1. AlBi2BrCl4Te2 (space group C2/c): r2SCAN+D4 theoretical isolated monolayer bandgap 1.24 eV